{"compound": "BaZrO3/La0.5Bi0.5InO3 heterojunction on BaZrO3(001)", "method": "a dielectric-dependent hybrid+SOC", "remark": "this method failed a lab check: barrier for electrons", "conduction band lineup (second layer measured from the first layer) [eV]": -0.373}
{"compound": "Al0.75Ga0.25As0.5625Sb0.4375/GaAs0.4375Sb0.5625 heterojunction on InP(001)", "method": "HSE06+SOC", "conduction band lineup (second layer measured from the first layer) [eV]": -0.401, "valence band lineup (first layer measured from the second layer) [eV]": -0.450, "calculated band gap of the first layer [eV]": 1.54, "calculated band gap of the second layer [eV]": 0.693}
{"compound": "AlP/In0.25Al0.375Ga0.375P heterojunction on AlAs0.4375P0.5625(001)", "method": "HSE06+SOC", "conduction band lineup (second layer measured from the first layer) [eV]": 0.413, "valence band lineup (first layer measured from the second layer) [eV]": -0.322, "calculated band gap of the first layer [eV]": 2.08, "calculated band gap of the second layer [eV]": 2.17}
{"compound": "GaAs0.4375P0.5625/GaAs on GaAs(001)", "method": "HSE06+SOC", "conduction band lineup (second layer measured from the first layer) [eV]": -0.255, "valence band lineup (first layer measured from the second layer) [eV]": -0.152, "calculated band gap of the first layer [eV]": 1.71, "calculated band gap of the second layer [eV]": 1.30}
{"compound": "Al0.625Ga0.375N/In0.0625Al0.6875Ga0.25N heterojunction on GaN(10−10)", "method": "HSE06+SOC", "conduction band lineup (second layer measured from the first layer) [eV]": -0.124, "calculated band gap of the first layer [eV]": 4.29, "calculated band gap of the second layer [eV]": 4.09}
{"compound": "Ge0.875Sn0.125/Si0.5Ge0.5 heterojunction on Ge0.9Sn0.1(001)", "method": "HSE06+SOC", "conduction band lineup (second layer measured from the first layer) [eV]": -0.195, "valence band lineup (first layer measured from the second layer) [eV]": 0.312, "calculated band gap of the first layer [eV]": 0.280, "calculated band gap of the second layer [eV]": 0.397}
{"compound": "Al0.625Ga0.375As0.8125P0.1875/Al0.25Ga0.75As0.375P0.625 on GaAs(001)", "method": "HSE06+SOC", "conduction band lineup (second layer measured from the first layer) [eV]": -0.0394, "valence band lineup (first layer measured from the second layer) [eV]": -0.107, "calculated band gap of the first layer [eV]": 1.92, "calculated band gap of the second layer [eV]": 1.78}
{"compound": "Si0.25Ge0.65625Sn0.09375/Ge heterojunction on Ge(001)", "method": "HSE06+SOC", "conduction band lineup (second layer measured from the first layer) [eV]": -0.0473, "valence band lineup (first layer measured from the second layer) [eV]": -0.0277, "calculated band gap of the first layer [eV]": 0.791, "calculated band gap of the second layer [eV]": 0.716}
{"compound": "In0.3125Al0.125Ga0.5625N/Al0.3125Ga0.6875N heterojunction on ZnO(10−10)", "method": "HSE06+SOC", "conduction band lineup (second layer measured from the first layer) [eV]": 0.835, "calculated band gap of the first layer [eV]": 2.35, "calculated band gap of the second layer [eV]": 3.51}
{"compound": "GaSb/In0.5625Al0.4375As0.5Sb0.5 heterojunction on GaSb(001)", "method": "HSE06+SOC", "conduction band lineup (second layer measured from the first layer) [eV]": -0.123, "valence band lineup (first layer measured from the second layer) [eV]": 0.446, "calculated band gap of the first layer [eV]": 0.589, "calculated band gap of the second layer [eV]": 0.912}
{"compound": "CdSe0.1875Te0.8125/Zn0.0625Cd0.8125Mg0.125Te heterojunction on CdTe(001)", "method": "HSE06+SOC", "conduction band lineup (second layer measured from the first layer) [eV]": 0.295, "valence band lineup (first layer measured from the second layer) [eV]": 0.0233, "calculated band gap of the first layer [eV]": 1.13, "calculated band gap of the second layer [eV]": 1.45}
{"compound": "LaGa0.5Sc0.5O3/Y0.5Bi0.5LuO3 on BaTiO3(001)", "method": "a dielectric-dependent hybrid+SOC", "remark": "this method failed a lab check: barrier for electrons", "conduction band lineup (second layer measured from the first layer) [eV]": -1.44}
{"compound": "β-In0.25Ga1.75O3/β-In0.5Ga1.5O3 heterojunction on β-In0.5Ga1.5O3(010)", "method": "a dielectric-dependent hybrid+SOC", "conduction band lineup (second layer measured from the first layer) [eV]": -0.173, "calculated band gap of the first layer [eV]": 4.59, "calculated band gap of the second layer [eV]": 4.40}
{"compound": "AlP/Al0.9375Ga0.0625As0.375P0.625 heterojunction on Al0.9375Ga0.0625As0.375P0.625(001)", "method": "HSE06+SOC", "conduction band lineup (second layer measured from the first layer) [eV]": 0.204, "valence band lineup (first layer measured from the second layer) [eV]": -0.227, "calculated band gap of the first layer [eV]": 2.11, "calculated band gap of the second layer [eV]": 2.08}
{"compound": "GaAs0.3125Sb0.6875/In0.5625Ga0.4375As heterojunction on InP(001)", "method": "HSE06+SOC", "conduction band lineup (second layer measured from the first layer) [eV]": -0.605, "valence band lineup (first layer measured from the second layer) [eV]": 0.554, "calculated band gap of the first layer [eV]": 0.652, "calculated band gap of the second layer [eV]": 0.601}
{"compound": "β-Al0.25In0.25Ga1.5O3/β-Al0.5Ga1.5O3 heterojunction on β-Ga2O3(001)", "method": "a dielectric-dependent hybrid+SOC", "conduction band lineup (second layer measured from the first layer) [eV]": 0.346, "calculated band gap of the first layer [eV]": 5.04, "calculated band gap of the second layer [eV]": 5.39}
{"compound": "GaAs0.5625P0.375Sb0.0625/In0.125Al0.6875Ga0.1875P on GaAs(001)", "method": "HSE06+SOC", "conduction band lineup (second layer measured from the first layer) [eV]": -0.274, "valence band lineup (first layer measured from the second layer) [eV]": 0.728, "calculated band gap of the first layer [eV]": 1.47, "calculated band gap of the second layer [eV]": 1.93}
{"compound": "CdS/Hg0.5Zn0.5Se heterojunction on InP(001)", "method": "HSE06+SOC", "conduction band lineup (second layer measured from the first layer) [eV]": -0.437, "valence band lineup (first layer measured from the second layer) [eV]": -0.810, "calculated band gap of the first layer [eV]": 2.09, "calculated band gap of the second layer [eV]": 0.845}
{"compound": "InAs/Al0.1875Ga0.8125Sb heterojunction on GaSb(001)", "method": "HSE06+SOC", "conduction band lineup (second layer measured from the first layer) [eV]": 1.02, "valence band lineup (first layer measured from the second layer) [eV]": -0.487, "calculated band gap of the first layer [eV]": 0.263, "calculated band gap of the second layer [eV]": 0.800}
{"compound": "In0.6875Ga0.3125As0.25P0.75/GaAs heterojunction on AlAs(001)", "method": "HSE06+SOC", "conduction band lineup (second layer measured from the first layer) [eV]": 0.128, "valence band lineup (first layer measured from the second layer) [eV]": -0.208, "calculated band gap of the first layer [eV]": 1.35, "calculated band gap of the second layer [eV]": 1.27}
{"compound": "GaAs0.625Sb0.375/Al0.25Ga0.75As heterojunction on GaP0.625Sb0.375(001)", "method": "HSE06+SOC", "conduction band lineup (second layer measured from the first layer) [eV]": 0.0672, "valence band lineup (first layer measured from the second layer) [eV]": 0.636, "calculated band gap of the first layer [eV]": 0.841, "calculated band gap of the second layer [eV]": 1.54}
{"compound": "In0.3125Al0.6875As0.0625P0.9375/In0.625Al0.3125Ga0.0625As0.1875P0.8125 heterojunction on AlAs0.75P0.25(001)", "method": "HSE06+SOC", "conduction band lineup (second layer measured from the first layer) [eV]": 0.175, "valence band lineup (first layer measured from the second layer) [eV]": -0.354, "calculated band gap of the first layer [eV]": 2.14, "calculated band gap of the second layer [eV]": 1.96}
{"compound": "MgS/ZnS heterojunction on Zn0.4375Mg0.5625S(110)", "method": "HSE06+SOC", "conduction band lineup (second layer measured from the first layer) [eV]": -0.589, "valence band lineup (first layer measured from the second layer) [eV]": -0.904, "calculated band gap of the first layer [eV]": 4.51, "calculated band gap of the second layer [eV]": 3.01}
{"compound": "In0.1875Al0.0625Ga0.75As/Al0.4375Ga0.5625As0.75Sb0.25 heterojunction on GaAs(001)", "method": "HSE06+SOC", "conduction band lineup (second layer measured from the first layer) [eV]": 0.468, "valence band lineup (first layer measured from the second layer) [eV]": -0.136, "calculated band gap of the first layer [eV]": 1.12, "calculated band gap of the second layer [eV]": 1.45}
{"compound": "In0.5Ga0.5P/In0.3125Al0.3125Ga0.375P heterojunction on GaAs(001)", "method": "HSE06+SOC", "conduction band lineup (second layer measured from the first layer) [eV]": 0.000830, "valence band lineup (first layer measured from the second layer) [eV]": 0.104, "calculated band gap of the first layer [eV]": 1.94, "calculated band gap of the second layer [eV]": 2.04}
{"compound": "Al0.1875Ga0.8125As/AlAs heterojunction on AlAs0.25P0.75(001)", "method": "HSE06+SOC", "conduction band lineup (second layer measured from the first layer) [eV]": -0.409, "valence band lineup (first layer measured from the second layer) [eV]": 0.500, "calculated band gap of the first layer [eV]": 1.66, "calculated band gap of the second layer [eV]": 1.75}
{"compound": "AlAs0.9375P0.0625/GaAs0.6875P0.3125 on GaAs(110)", "method": "HSE06+SOC", "conduction band lineup (second layer measured from the first layer) [eV]": 0.0288, "valence band lineup (first layer measured from the second layer) [eV]": -0.510, "calculated band gap of the first layer [eV]": 1.99, "calculated band gap of the second layer [eV]": 1.50}
{"compound": "Al0.125Ga0.875As0.5625Sb0.4375/In0.125Al0.875P0.75Sb0.25 on GaAs(001)", "method": "HSE06+SOC", "conduction band lineup (second layer measured from the first layer) [eV]": -0.310, "valence band lineup (first layer measured from the second layer) [eV]": 0.767, "calculated band gap of the first layer [eV]": 1.00, "calculated band gap of the second layer [eV]": 1.46}
{"compound": "Si0.5Ge0.5/Si0.875Sn0.125 on Si0.5Ge0.5(001)", "method": "HSE06+SOC", "conduction band lineup (second layer measured from the first layer) [eV]": -0.161, "valence band lineup (first layer measured from the second layer) [eV]": 0.0367, "calculated band gap of the first layer [eV]": 0.968, "calculated band gap of the second layer [eV]": 0.844}
{"compound": "In0.25Ga0.75As/In0.5Al0.375Ga0.125As on InP(001)", "method": "HSE06+SOC", "conduction band lineup (second layer measured from the first layer) [eV]": 0.298, "valence band lineup (first layer measured from the second layer) [eV]": 0.288, "calculated band gap of the first layer [eV]": 0.609, "calculated band gap of the second layer [eV]": 1.19}
{"compound": "Ge/Hg0.125Cd0.3125Mg0.5625S heterojunction on Ge(110)", "method": "HSE06+SOC", "remark": "this method failed a lab check: barrier for electrons", "conduction band lineup (second layer measured from the first layer) [eV]": -0.213}
{"compound": "AlSb/AlAs0.1875Sb0.8125 heterojunction on GaSb(001)", "method": "HSE06+SOC", "conduction band lineup (second layer measured from the first layer) [eV]": -0.113, "valence band lineup (first layer measured from the second layer) [eV]": 0.0975, "calculated band gap of the first layer [eV]": 1.46, "calculated band gap of the second layer [eV]": 1.44}